First-principles data

| crystal | symmetry | theory | result |
|---|---|---|---|
| SrLa2F8 | Cm | r2SCAN meta-GGA | spontaneous polarisation 15.0 μC/cm²; switching barrier upper bound 8.7 meV/atom; polar well depth upper bound 8.7 meV/atom; ideal switching field upper bound 9.4 MV/cm; non-polar reference's energy above the crystal 8.7 meV/atom |
| Pb3Zr2TiO9 | Cm | r2SCAN meta-GGA | spontaneous polarisation 78.8 μC/cm²; switching barrier upper bound 31.7 meV/atom; polar well depth upper bound 31.7 meV/atom; ideal switching field upper bound 7.1 MV/cm; non-polar reference's energy above the crystal 31.7 meV/atom |
| TlHCO2 | Pnna | r2SCAN meta-GGA | spontaneous polarisation 0.0 μC/cm² |
| AgInS₂ | R3m | r2SCAN meta-GGA | spontaneous polarisation 17.0 μC/cm²; switching barrier upper bound 75.2 meV/atom; polar well depth upper bound -16.5 meV/atom; ideal switching field upper bound 111 MV/cm; non-polar reference's energy above the crystal -16.5 meV/atom |
| NiSnO₃ | R3c | r2SCAN+U | spontaneous polarisation 82.5 μC/cm²; switching barrier upper bound 213 meV/atom; polar well depth upper bound 213 meV/atom; ideal switching field upper bound 51.7 MV/cm; non-polar reference's energy above the crystal 213 meV/atom |
| β-AgI | - | r2SCAN+rVV10 | spontaneous polarisation 21.8 μC/cm²; switching barrier upper bound 33.6 meV/atom; polar well depth upper bound -9.2 meV/atom; ideal switching field upper bound 15.3 MV/cm; non-polar reference's energy above the crystal 33.6 meV/atom |
| ZnInON | Pca2₁ | r2SCAN meta-GGA | spontaneous polarisation 94.2 μC/cm²; switching barrier upper bound 60.2 meV/atom; polar well depth upper bound 60.2 meV/atom; ideal switching field upper bound 17.4 MV/cm; non-polar reference's energy above the crystal 60.2 meV/atom |
| YInSe₂ | R3m | r2SCAN+rVV10 | spontaneous polarisation 3.9 μC/cm²; switching barrier upper bound 36.0 meV/atom; polar well depth upper bound -20.3 meV/atom; non-polar reference's energy above the crystal -20.3 meV/atom |